Calculated properties

Calculations on N-precovered Ru(0001) (3.8 N per nm²) with adsorbed Ru(PF₃)₄ (simulation cell of 1.59 nm² in the surface plane) with optB88-vdW//rev-vdW-DF2 (remark: the same calculation in rev-vdW-DF2 missed its lab check on clean surfaces; an adsorbed state may be short-lived) yield a formation energy (against Ru(s), HF(g), PH3(g) and H2(g)) of -9.64 eV and a change in adsorption energy from the clean surface (positive if weaker) of 0.45 eV.
Calculations on gaseous AlEt2Cl (name: chlorodiethylaluminium) with PBE0-D3(BJ)//ωB97X-D3(BJ) yield a vertical ionization energy of 9.11 eV and an adiabatic ionization energy of 8.58 eV.
With r2SCAN, we obtain for CoSi₂ (Fm3̄m, #225) (CaF2 structure, [100] tensile test at a constant negative hydrostatic pressure of magnitude 2 GPa, other stresses relaxed, stress and strain zeroed at that pressure) (remark: run without spin, though a magnetic state lies lower at the highest stress; past the first instability in r2SCAN) a transverse strain (perpendicular to the load and to [010], at 60% tensile strain) of -9.9 %, a transverse strain (perpendicular to the load and to [010], at 62.5% tensile strain) of -10.0 % and a transverse strain (perpendicular to the load and to [010], at 65% tensile strain) of -10.1 %.
With r2SCAN+rVV10, we obtain for acetylacetone (enol) adsorbed on amorphous SiO2 with 2.1 OSiMe3 and 2.1 OH per nm² (coverage 0.69 per nm², reacted: C6H11O2 (with CH3 from the surface, on Si)) (remark: not checked against measurements; one small patch, and a learned potential made the glass; the surface is metastable, as it has a lower form; other products may be lower) a reactive adsorption energy from the gas (negative if exothermic) of -1.07 eV.
Calculations on a Zn atom (bonded to 5 O; 2.75 Å from the defect) at interstitial H (charge -1; as a hydroxyl; nearest metals Zn at 2.4 Å, In at 2.7 Å, Zn at 2.8 Å, In at 2.9 Å and In at 2.9 Å) in amorphous InGaZnO4 of low density (5.24 g/cm³) with r2SCAN (remark: such values missed their lab check; a learned potential made the glass; it may ionize in a larger cell; metals trap two of the electrons, and in HSE06 such forms are almost never as stable as charge +1) yield a quadrupole coupling C_Q of ⁶⁷Zn of 16.5 MHz and a field-gradient asymmetry η of 0.78.
Calculations on the gas-phase reaction Sn(OSiMe3)4 → Sn(OSiMe3)3 + OSiMe3 with a collision-limit estimate on ωB97M-V//PBE0-D3(BJ) (remark: not checked against measurements) yield a log10 of an upper bound on the high-pressure rate constant in s⁻¹ (200 °C) of -24.0, a log10 of an upper bound on the high-pressure rate constant in s⁻¹ (300 °C) of -16.2 and a log10 of an upper bound on the high-pressure rate constant in s⁻¹ (400 °C) of -10.8.
Calculations on gaseous SiH2(OiPr) (name: dihydrido(isopropoxo)silicon) with ωB97M-V//ωB97X-D3(BJ) (remark: not checked against measurements) yield a vertical ionization energy of 7.72 eV, an adiabatic ionization energy of 6.67 eV, a vertical electron affinity of 0.59 eV, an adiabatic electron affinity of 1.38 eV and an anion vertical detachment energy of 2.06 eV.
Calculations on the reaction Ir(CH2CHCH2)(CO)* → Ir(CO)* + CH2CHCH2* on Al/Ir-terminated IrAl(110) with harmonic transition-state theory on RPBE//rev-vdW-DF2 yield a log10 of the forward rate constant in s⁻¹ (200 °C) of -1.5, a log10 of the forward rate constant in s⁻¹ (300 °C) of 1.0, a log10 of the forward rate constant in s⁻¹ (400 °C) of 2.7 and a log10 of the backward rate constant in s⁻¹ (300 °C, per site at unit coverages) of 5.2.
With PBE0-D3(BJ)//ωB97X-D3(BJ), we obtain for the gas-phase dissociative electron attachment e⁻ + Te(SiMe3) → Te⁻ + SiMe3 (remark: not checked against measurements) a thermochemical threshold energy at 0 K of 1.01 eV.
With non-spin-polarized r2SCAN+rVV10//rev-vdW-DF2, we obtain for bond scission in adsorbed CHCHCHCHCHCH to give 2 CHCHCH* on Cu(111) (remark: the same calculation in rev-vdW-DF2 missed its lab check; these minima needn't be the lowest) a forward barrier from the local minimum just before the transition state of 0.745 eV and a reverse barrier from the local minimum just after the transition state of 0.103 eV.
Calculations on an O atom (bonded to 2 Ga and 1 Zn; 3.49 Å from the defect) at interstitial H (charge -1; as a hydroxyl; nearest metals Zn at 2.3 Å, Ga at 2.3 Å, Ga at 2.5 Å, Ga at 3.2 Å and Zn at 3.3 Å) in amorphous Ga-Zn oxide (Ga:Zn = 1:1) with HSE06 on r2SCAN geometries (remark: such values missed their lab check; a learned potential made the glass; it may ionize in a larger cell; metals trap two of the electrons, and in HSE06 such forms are almost never as stable as charge +1; includes a lasting rearrangement of the glass) yield a quadrupole coupling C_Q of ¹⁷O of 5.14 MHz.
With PBEsol + Boltzmann transport with a constant mean free path, we obtain for RhP3 (Im-3) (r2SCAN structure) (remark: the same calculation in r2SCAN missed its lab check; its Fermi surface is small, so slight doping could change this greatly; the mean Hall coefficient's sign depends on the scattering that is assumed) an ordinary weak-field Hall coefficient at 295 K (negative if electron-like) of -53.6 ×10⁻¹⁰ m³/C.
With CCSD(T)//ωB97X-D3(BJ), we obtain for the gas-phase dissociative ionization e⁻ + Sn(acac) → Sn⁺ + acac + 2 e⁻ (acac: acetylacetonato) (remark: not checked against measurements) a thermochemical threshold energy at 0 K of 10.68 eV.
With ωB97M-V//ωB97X-D3(BJ), we obtain for the gas-phase ion-pair formation e⁻ + GeF4(NMe3) → GeF3(NMe3)⁺ + F⁻ + e⁻ (remark: not checked against measurements) a thermochemical threshold energy at 0 K of 8.24 eV.
With r2SCAN on HSE06 geometries, we obtain for Fe replacing Zr in monoclinic ZrO₂ (charge 0, spin 2, about C1 symmetry, nucleus: Zr with 7 O at 2.04 to 2.27 Å, 3.15 Å from the atom with the most spin) (remark: hardly checked against measurements for such a metal; the ground state is unsure; the isotropic part lacks core polarization; in a test radical the isotropic part was over 25% off the all-electron value) an axial ⁹¹Zr hyperfine coupling b (A∥ = a + 2b) of -0.68 MHz.
With r2SCAN with HSE06 band edges, we obtain for Si replacing F in CaF₂ (Fm3̄m, #225) (remark: the host's gap may be too narrow) a transition level above valence band (+2/+1) of 5.73 eV, a transition level below conduction band (+2/+1) of 3.71 eV, a transition level above valence band (-1/-2) of 7.75 eV, a transition level below conduction band (-1/-2) of 1.70 eV, a transition level above valence band (-2/-3) of 8.03 eV and a transition level below conduction band (-2/-3) of 1.41 eV.
With r2SCAN+rVV10, we obtain for the reaction MoCl5 → MoCl4* + Cl* at a full inhibitor layer of bis(dimethylamino)dimethylsilane (bound by SiMe2(NMe2)2 + H* → SiC4H12N* + C2H7N; 1.7 per nm²) on amorphous HfO₂ with 6.7 OH/nm² (lateral cell area: 1.19 nm²) (remark: not checked against measurements; a higher saddle may lie on the way; an unconfirmed saddle; one patch of a glass that a learned potential made) a transition-state energy (relative to the separated reactants) of -0.48 eV, an activation barrier (from the adsorbed state) of 0.31 eV and a shift of the transition-state energy by the inhibitor (inhibited less uninhibited surface, each at its best site) of 2.09 eV.
Calculations on OsSi (Pm3̄m, #221) (after r2SCAN structural relaxation) with r2SCAN + SOC + Boltzmann transport with a constant relaxation time (remark: the same calculation in r2SCAN missed its lab check on Hall coefficients for a constant mean free path; the mean Hall coefficient's sign depends on the scattering that is assumed) yield an ordinary weak-field Hall coefficient at 295 K (negative if electron-like) of -0.905 ×10⁻¹⁰ m³/C.
With optB88-vdW//rev-vdW-DF2, we obtain for SiI₃ on the Si-terminated PtSi(011) surface (axes b < a < c) (remark: the same calculation in rev-vdW-DF2 missed its lab check; a pose with a barely broken bond is lower; some starts fell apart, so it may be short-lived) a formation energy (against HI(g), SiH4(g) and H2(g)) of -3.62 eV.
With r2SCAN+rVV10 with PBEsol's Born charges and ε∞, we obtain for ScNdO₃ (Pnma, #62) a static permittivity (at 0 K) of 23.9.
Calculations on an O atom (bonded to 3 In; 2.92 Å from the defect) at an O vacancy holding one H (charge -1; as H on metal; the missing O was bonded to 3 In and 1 Zn; nearest metals In at 1.7 Å, Zn at 2.1 Å, In at 2.5 Å, In at 2.6 Å and In at 3.4 Å) in amorphous In-Ga-Zn oxide (In:Ga:Zn = 5:1:3) with r2SCAN (remark: such values missed their lab check; a learned potential made the glass; it may ionize in a larger cell; metals trap two of the electrons, and in HSE06 such forms are almost never as stable as charge +1) yield a quadrupole coupling C_Q of ¹⁷O of 4.64 MHz and a field-gradient asymmetry η of 0.66.
With r2SCAN+rVV10//rev-vdW-DF2, we obtain for the reaction Al(CH3CH(CH2)CH3)(EtCp)* → Al(CH3CH(CH2)CH3)* + (EtCp)* on Al/Co-terminated CoAl(110) (remark: the same calculation in rev-vdW-DF2 missed its lab check; the program warned about an electronic state; the energy of spin polarization is rev-vdW-DF2's; the slab's lower magnetic state isn't used) an activation barrier from the adsorbed reactant of 0.51 eV.
With RPBE, we obtain for MoSi₂ (I4/mmm, #139) (C11b, [100](013) shear, all other σij = 0) a true shear stress (at 19.7% shear strain) of 26.5 GPa, a true shear stress (at 21% shear strain) of 26.2 GPa, a true shear stress (at 21.9% shear strain) of 25.8 GPa, a true shear stress (at 22.8% shear strain) of 24.8 GPa and a true shear stress (at 24.5% shear strain) of 21.3 GPa.
With RPBE//rev-vdW-DF2, we obtain for Al(N(CH₃)₂)2(Me-amd)* → Al(N(CH₃)₂)2* + Me-amd* on the Al/Ni-terminated NiAl(110) surface (Me-amd: N,N'-dimethylacetamidinate) (remark: the saddle is mainly another motion than the bond's breaking) an activation barrier from the adsorbed reactant of 0.53 eV and an energy of the transition state relative to the gas-phase reactant of 0.55 eV.
Calculations on an SnS-type monolayer of SnS (at +4% strain along the zigzag axis with the other axis held, relaxed from a polar start) with r2SCAN (remark: not checked against measurements) yield a 2D stress along the armchair axis (positive if tensile) of 0.58 N/m and a 2D stress along the zigzag axis (positive if tensile) of 1.42 N/m.
With PBEsol, we obtain for SnY₃C (Pm3̄m, #221) (after r2SCAN structural relaxation) a ballistic conductance per area (across the (001) plane) of 0.341 ×10¹⁵ S/m², a ballistic conductance per area (across the (110) plane) of 0.318 ×10¹⁵ S/m² and a ballistic conductance per area (across the (111) plane) of 0.315 ×10¹⁵ S/m².
With LAK on r2SCAN geometries, we obtain for an O atom (bonded to 3 In and 1 Zn; 2.65 Å from the defect) at interstitial H (charge +1; as a hydroxyl; nearest metals Zn at 2.3 Å, In at 2.6 Å, In at 2.7 Å, In at 2.9 Å and In at 2.9 Å) in amorphous In-Ga-Zn oxide (In:Ga:Zn = 2:1:1) (remark: such values missed their lab check; a learned potential made the glass) a quadrupole coupling C_Q of ¹⁷O of -1.90 MHz.
Calculations on the reaction [C6H5N]H* + Hf(NMe2)4 → [C6H5N]Hf(NMe2)3* + HNMe2 (Hf(NMe2)4 = tetrakis(dimethylamido)hafnium) at a full inhibitor layer of aniline (bound by aniline + OH* → C6H6N* + H2O; 2.7 per nm²), less one molecule per cell, on Mo native oxide, modeled as a-MoO₃ with 4.1 OH/nm² (lateral cell area: 1.46 nm²) with HSE06-D3(BJ)//r2SCAN+rVV10 (remark: not checked against measurements; one patch of a glass that a learned potential made) yield a reaction energy (from the separated reactants to the adsorbed products) of -1.67 eV and a reaction energy (from the separated reactants to the separated products) of -0.87 eV.
With LAK + Boltzmann transport, we obtain for fcc Ir(111) under a thin melt-quenched IrO2 layer (layer of 41 atoms per nm², mean of 2 samples, 102 Å² surface cell) (remark: the same calculation in r2SCAN missed its lab check; a learned potential made the layer) a diffuseness 1 - p of electron scattering (share of drift momentum lost, 0 if specular) of 0.822 and an added resistivity times thickness per surface of a thick film of 4.86 μΩ cm nm.
Calculations on a pair of neutral Co and Re atoms in vacuum (energy: CM frame, scattering: classical, potential: repulsive part, state: lowest found) with scalar-relativistic CCSD(T) (remark: not checked against measurements; less sure, as one determinant describes the pair poorly) yield a momentum-transfer cross section (at 100 eV) of 3.96 Å².
Calculations on an O atom (bonded to 2 In, 1 Ga and 1 Zn at 1.91 to 2.37 Å) in amorphous In-Ga-Zn oxide (In:Ga:Zn = 2:2:1) (defect-free, quenched sample 2) with r2SCAN with semicore states (remark: such values missed their lab check; a learned potential made the glass) yield a quadrupole coupling C_Q of ¹⁷O of 2.69 MHz.
Calculations on GaN (P63mc) (wurtzite structure, in tension along [2-1-13], other stresses relaxed) with r2SCAN yield a lowest phonon frequency (over a small supercell's wavevectors without the translations, negative if imaginary, at 17.5% tensile strain) of 2.46 THz.